Calculated properties

clean m-HfO2(001), surface O atom (bonded to 2 Hf, and to Si of the adsorbate; 0.1 Å above the adsorbate-free surface's top heavy atom) beside reacted Si(OEt)4 (split into C6H15O3Si (on Hf and O) and C2H5O (on Hf)), at a coverage of 0.95/nm² by PBEsol ΔSCF on r2SCAN+rVV10 geometries (remark: its lab check passed, but had no case like this; the surface is metastable, as it has a lower form; other products may be lower) -> O 1s core-level binding energy (CLBE, from the surface's pre-adsorption vacuum level, aligned to one measured peak) 537.39 eV, binding energy offset of the oxygen 1s photoemission peak from the substrate's own peak 1.21 eV
loss of one H atom from adsorbed CH3N(CH2)CH2 to the Pt(111) surface, leaving CH2N(CH2)CH2* and H* by harmonic transition-state theory on r2SCAN+rVV10//rev-vdW-DF2 (remark: the same calculation in rev-vdW-DF2 missed its lab check on barriers) -> 200 °C forward rate constant, log10(k/s⁻¹) 7.3, 300 °C forward rate constant, log10(k/s⁻¹) 8.4, 400 °C forward rate constant, log10(k/s⁻¹) 9.2, common logarithm of the rate constant of the back reaction in s⁻¹ per site, at 300 °C and unit coverages 3.5